At the optB88-vdW//r2SCAN+rVV10 level, an inhibitor layer of HCOOH (bound by HCOOH + OH* → CHO2* + H2O) on methylated a-SiO2 slab modeling SiOCH, bearing 2.8 Si-CH3 groups and 1.4 OH groups per nm² (supercell area of 1.45 nm²) (remark: r2SCAN+rVV10 missed its lab check on layers' densities and losses; another form might fill its gaps; one patch of a glass that a learned potential made; the full layer is unfavourable at 200 °C and 100 Pa; the slab may have a lower form) shows a maximum coverage before sites run out or added molecules gain over 0.5 eV less than the first of 1.4 molecules per nm².